Simulation summary

compound & space group & case & theory & remark & result & lab value \\
\hline
ThP & Fm-3m & - & DFT (r2SCAN) & - & spin polarization of the current (negative for minority spin) 0.00 %; minimum plasma frequency over all directions 5.68 eV; plasma frequency maximized over polarization directions 5.68 eV; ρ0λ 11.4 10⁻¹⁶ Ω m²; ρ0λ along the optimal transport axis 11.4 10⁻¹⁶ Ω m²; product of bulk resistivity and mean free path along the least favourable axis 11.4 10⁻¹⁶ Ω m² & - \\
B2 NiGa & - & - & DFT (r2SCAN) & - & spin polarization of the current (negative for minority spin) 0.00 %; minimum plasma frequency over all directions 7.42 eV; plasma frequency maximized over polarization directions 7.42 eV; ρ0λ 7.1 10⁻¹⁶ Ω m²; ρ0λ along the optimal transport axis 7.1 10⁻¹⁶ Ω m²; product of bulk resistivity and mean free path along the least favourable axis 7.1 10⁻¹⁶ Ω m² & - \\
Mg2 N5 Zr3 & No. 139 & - & r2SCAN+rVV10 & - & lowest of the three principal plasma energies 3.06 eV; ωp,mid/ωp,max (principal values) 1; fraction of incident solar radiation absorbed by a flat surface 57 %; light transmittance τv of a layer of thickness 10 nm under daylight illumination 88 %; Q_LSP (−ε′/ε″) at 1064 nm 5.07; reflectance R at λ = 1064 nm 69 % & - \\
Cl2 Pd1 & No. 14 & - & DFT (r2SCAN) & - & heat of formation -0.67 eV per atom & Cl2 Pd1 (phase not stated): formation enthalpy -173.18 kJ/mol (298 K) \\
hexagonal NiS & - & temperature: 300 & DFT (r2SCAN) & without scattering by spins & maximum directional lattice thermal conductivity at 300 K from the Boltzmann transport equation with r2SCAN 6.15 W/m-K; κL (avg., isotopically pure, 300 K, r2SCAN-BTE) 6.23 W/m-K; lattice thermal conductivity κa at 300 K from r2SCAN BTE calculations 6.15 W/m-K; lattice contribution to the thermal conductivity along b at 300 K (Boltzmann transport, r2SCAN meta-GGA) 6.15 W/m-K; lattice thermal conductivity κL in the c direction at 300 K from the phonon BTE with the r2SCAN functional 6.05 W/m-K & - \\
Mg1 Tc4 Zr1 & No. 186 & - & DFT (r2SCAN) & - & shear modulus 49 GPa; elastic modulus 136 GPa & - \\
Au1 Ga1 Te2 & No. 72 & temperature: 600, bands: hse06, carriers: electrons, doping: 19 & phonons at Γ and the response to a field (r2SCAN) & - & εs (AMSET input) 10.9; effective polar phonon frequency in energy units 24 meV & - \\
luzonite-type In3GaAs4 & No. 215 & - & r2SCAN+rVV10 & - & incompressibility 63 GPa & - \\